Within PBE+rVV10L, PdNi3Ge2Si2 (Pm) (+0.8% biaxial strain in the (100) plane) is found to have a volume of 14 Å³ per atom.